## Pb2CoTeO6 (space group R-3), +2.4% uniaxial strain along [0001]
HSE06 results
calculated band-gap energy: 3.44 eV